Simulation summary

tetragonal SrHfO3 in I4/mcm, Lu incorporated on the Hf sublattice (Lu_Hf), 1 out of 6 by r2SCAN -> lattice constant a 5.754 Å, lattice constant c 8.363 Å, mean distance from the doped site to its 6 nearest neighbours 2.162 Å, change in volume per atom 1.213 %